Computed values

- FeZr₆Te₂ (space group P6̄2m, #189): r²SCAN ratio of the second-greatest to the greatest of the three principal plasma energies 0.37, share of sunlight that a flat surface absorbs 44 %, transmittance of daylight through a film 10 nm thick 22 %, plasmonic quality −ε1/ε2 at 633 nm 0.00, reflectance at 633 nm 54 %, contrast of the reflectance between polarisations at 633 nm 6 points
- Mo₂VTi₂ (space group R3̄m, #166): r²SCAN+rVV10 ratio of the second-greatest to the greatest of the three principal plasma energies 0.95, share of sunlight that a flat surface absorbs 35 %, transmittance of daylight through a film 10 nm thick 16 %, plasmonic quality −ε1/ε2 at 633 nm 0.04, reflectance at 633 nm 59 %, contrast of the reflectance between polarisations at 633 nm 3 points
- Bi₂Ca (space group C2/m, #12): r²SCAN+rVV10 ratio of the second-greatest to the greatest of the three principal plasma energies 0.60, share of sunlight that a flat surface absorbs 42 %, transmittance of daylight through a film 200 nm thick 0.00 %, plasmonic quality −ε1/ε2 at 555 nm 0.00, reflectance at 555 nm 54 %, contrast of the reflectance between polarisations at 555 nm 22 points
- Cu₄Y₃Si₄ (space group Immm, #71): r²SCAN ratio of the second-greatest to the greatest of the three principal plasma energies 0.76, share of sunlight that a flat surface absorbs 51 %, plasmonic quality −ε1/ε2 at 1064 nm 0.00, reflectance at 1064 nm 45 %, contrast of the reflectance between polarisations at 1064 nm 4 points
- Nb₅HfC₆ (space group C2/m, #12): r²SCAN ratio of the second-greatest to the greatest of the three principal plasma energies 0.99, share of sunlight that a flat surface absorbs 41 %, transmittance of daylight through a film 10 nm thick 46 %, plasmonic quality −ε1/ε2 at 633 nm 0.19, reflectance at 633 nm 46 %, contrast of the reflectance between polarisations at 633 nm 2 points
- Ag2CuSbTe4 (space group I-42m): r²SCAN+rVV10 ratio of the second-greatest to the greatest of the three principal plasma energies 1, share of sunlight that a flat surface absorbs 66 %, transmittance of daylight through a film 200 nm thick 0.00 %, plasmonic quality −ε1/ε2 at 555 nm 0.00, reflectance at 555 nm 34 %, contrast of the reflectance between polarisations at 555 nm 4 points
- Ga₉Co₂Sc₃ (space group Immm, #71): r²SCAN ratio of the second-greatest to the greatest of the three principal plasma energies 0.68, share of sunlight that a flat surface absorbs 44 %, transmittance of daylight through a film 10 nm thick 18 %, plasmonic quality −ε1/ε2 at 800 nm 0.00, reflectance at 800 nm 56 %, contrast of the reflectance between polarisations at 800 nm 4 points
- Fe₇Mn₆ (space group R3̄m, #166): r²SCAN ratio of the second-greatest to the greatest of the three principal plasma energies 1, share of sunlight that a flat surface absorbs 39 %, transmittance of daylight through a film 10 nm thick 19 %, plasmonic quality −ε1/ε2 at 633 nm 0.13, reflectance at 633 nm 61 %, contrast of the reflectance between polarisations at 633 nm 5 points
- Pd5Te6 (space group C2/m): r²SCAN ratio of the second-greatest to the greatest of the three principal plasma energies 0.95, share of sunlight that a flat surface absorbs 22 %, transmittance of daylight through a film 10 nm thick 40 %, plasmonic quality −ε1/ε2 at 633 nm 1.89, reflectance at 633 nm 81 %, contrast of the reflectance between polarisations at 633 nm 4 points
- W2C (space group P-31m): r²SCAN ratio of the second-greatest to the greatest of the three principal plasma energies 0.97, share of sunlight that a flat surface absorbs 39 %, transmittance of daylight through a film 200 nm thick 0.00 %, plasmonic quality −ε1/ε2 at 555 nm 0.00, reflectance at 555 nm 51 %, contrast of the reflectance between polarisations at 555 nm 5 points
- Cr₂ZnTe₄ (space group Fd3̄m, #227): r²SCAN (remark: only rough, in a semimetal) ratio of the second-greatest to the greatest of the three principal plasma energies 1
- NbZr₂Ge₂ (space group P4/mbm, #127): r²SCAN ratio of the second-greatest to the greatest of the three principal plasma energies 1, share of sunlight that a flat surface absorbs 48 %, transmittance of daylight through a film 10 nm thick 29 %, plasmonic quality −ε1/ε2 at 633 nm 0.00, reflectance at 633 nm 48 %, contrast of the reflectance between polarisations at 633 nm 9 points
- InSc (space group P4/mmm, #123): r²SCAN ratio of the second-greatest to the greatest of the three principal plasma energies 1, share of sunlight that a flat surface absorbs 47 %, transmittance of daylight through a film 10 nm thick 26 %, plasmonic quality −ε1/ε2 at 300 nm 0.00, reflectance at 300 nm 42 %, contrast of the reflectance between polarisations at 300 nm 5 points
- NiTaGe (space group Pnma, #62): r²SCAN ratio of the second-greatest to the greatest of the three principal plasma energies 0.79, share of sunlight that a flat surface absorbs 48 %, transmittance of daylight through a film 10 nm thick 23 %, plasmonic quality −ε1/ε2 at 633 nm 0.00, reflectance at 633 nm 50 %, contrast of the reflectance between polarisations at 633 nm 13 points
- Co₄Fe₅ (space group I4/mmm, #139): r²SCAN ratio of the second-greatest to the greatest of the three principal plasma energies 0.96, share of sunlight that a flat surface absorbs 36 %, transmittance of daylight through a film 10 nm thick 26 %, plasmonic quality −ε1/ε2 at 250 nm 1.07, reflectance at 250 nm 62 %, contrast of the reflectance between polarisations at 250 nm 1 points
- Cs₆SiS₄ (space group P6₃mc, #186): r²SCAN+rVV10 ratio of the second-greatest to the greatest of the three principal plasma energies 1, share of sunlight that a flat surface absorbs 85 %, transmittance of daylight through a film 10 nm thick 86 %, plasmonic quality −ε1/ε2 at 633 nm 0.00, reflectance at 633 nm 10 %, contrast of the reflectance between polarisations at 633 nm 3 points
- Ga₂Mg₃Sr (space group C2/m, #12): r²SCAN ratio of the second-greatest to the greatest of the three principal plasma energies 0.90, share of sunlight that a flat surface absorbs 38 %, plasmonic quality −ε1/ε2 at 1064 nm 0.06, reflectance at 1064 nm 62 %, contrast of the reflectance between polarisations at 1064 nm 11 points
- HgHo₂ (space group Pnma, #62): r²SCAN ratio of the second-greatest to the greatest of the three principal plasma energies 0.93, share of sunlight that a flat surface absorbs 45 %, plasmonic quality −ε1/ε2 at 1550 nm 0.00, reflectance at 1550 nm 59 %, contrast of the reflectance between polarisations at 1550 nm 5 points
- InZr3N2 (space group P63/mmc): r²SCAN ratio of the second-greatest to the greatest of the three principal plasma energies 1, share of sunlight that a flat surface absorbs 41 %, transmittance of daylight through a film 200 nm thick 0.00 %, plasmonic quality −ε1/ε2 at 555 nm 0.33, reflectance at 555 nm 59 %, contrast of the reflectance between polarisations at 555 nm 4 points
- Sn₂GaY₅ (space group I4/mcm, #140): r²SCAN ratio of the second-greatest to the greatest of the three principal plasma energies 0.53, share of sunlight that a flat surface absorbs 53 %, transmittance of daylight through a film 200 nm thick 0.00 %, plasmonic quality −ε1/ε2 at 555 nm 0.00, reflectance at 555 nm 48 %, contrast of the reflectance between polarisations at 555 nm 2 points
- NbTaC₂ (space group C2/m, #12): r²SCAN ratio of the second-greatest to the greatest of the three principal plasma energies 0.98, share of sunlight that a flat surface absorbs 35 %, transmittance of daylight through a film 10 nm thick 44 %, plasmonic quality −ε1/ε2 at 633 nm 0.63, reflectance at 633 nm 58 %, contrast of the reflectance between polarisations at 633 nm 1 points
- TaPbSe₂ (space group P6̄m2, #187): r²SCAN ratio of the second-greatest to the greatest of the three principal plasma energies 1, share of sunlight that a flat surface absorbs 54 %, transmittance of daylight through a film 200 nm thick 0.00 %, plasmonic quality −ε1/ε2 at 555 nm 0.00, reflectance at 555 nm 36 %, contrast of the reflectance between polarisations at 555 nm 11 points
- MoHfSi (space group Pnma, #62): r²SCAN ratio of the second-greatest to the greatest of the three principal plasma energies 0.95, share of sunlight that a flat surface absorbs 45 %, transmittance of daylight through a film 10 nm thick 19 %, plasmonic quality −ε1/ε2 at 633 nm 0.00, reflectance at 633 nm 51 %, contrast of the reflectance between polarisations at 633 nm 3 points
- vanadium dioxide(B): r²SCAN ratio of the second-greatest to the greatest of the three principal plasma energies 0.34, share of sunlight that a flat surface absorbs 73 %, transmittance of daylight through a film 10 nm thick 78 %, plasmonic quality −ε1/ε2 at 633 nm 0.00, reflectance at 633 nm 19 %, contrast of the reflectance between polarisations at 633 nm 27 points
- Ta4MoFe (space group P4/mmm): r²SCAN ratio of the second-greatest to the greatest of the three principal plasma energies 1, share of sunlight that a flat surface absorbs 37 %, transmittance of daylight through a film 10 nm thick 18 %, plasmonic quality −ε1/ε2 at 633 nm 0.12, reflectance at 633 nm 61 %, contrast of the reflectance between polarisations at 633 nm 3 points
- IrAuTe₄ (space group P2/m, #10): r²SCAN (remark: only rough, in a semimetal) ratio of the second-greatest to the greatest of the three principal plasma energies 0.94
- Ta₃In₂S₆ (space group P6̄2m, #189): r²SCAN ratio of the second-greatest to the greatest of the three principal plasma energies 1, share of sunlight that a flat surface absorbs 66 %, transmittance of daylight through a film 200 nm thick 1 %, plasmonic quality −ε1/ε2 at 555 nm 0.00, reflectance at 555 nm 37 %, contrast of the reflectance between polarisations at 555 nm 5 points
- MoSi2-type Al₂Fe: r²SCAN (remark: only rough, in a semimetal) ratio of the second-greatest to the greatest of the three principal plasma energies 0.95
- Mo₁₃Ti₃ (space group Amm2, #38): r²SCAN+rVV10 ratio of the second-greatest to the greatest of the three principal plasma energies 1, share of sunlight that a flat surface absorbs 33 %, transmittance of daylight through a film 10 nm thick 15 %, plasmonic quality −ε1/ε2 at 633 nm 0.14, reflectance at 633 nm 62 %, contrast of the reflectance between polarisations at 633 nm 2 points
- Ni₁₃Co₃ (space group Amm2, #38): r²SCAN+rVV10 ratio of the second-greatest to the greatest of the three principal plasma energies 0.95, share of sunlight that a flat surface absorbs 27 %, plasmonic quality −ε1/ε2 at 800 nm 0.45, reflectance at 800 nm 71 %, contrast of the reflectance between polarisations at 800 nm 2 points
- FeSiB (space group C2/m, #12): r²SCAN ratio of the second-greatest to the greatest of the three principal plasma energies 0.48, share of sunlight that a flat surface absorbs 52 %, transmittance of daylight through a film 10 nm thick 19 %, plasmonic quality −ε1/ε2 at 633 nm 0.00, reflectance at 633 nm 50 %, contrast of the reflectance between polarisations at 633 nm 0 points
- Sc2CoCuSn2 (space group Pmc21), wavelength: 633, thickness: 10: r²SCAN+rVV10 (remark: only rough, in a semimetal) ratio of the second-greatest to the greatest of the three principal plasma energies 0.97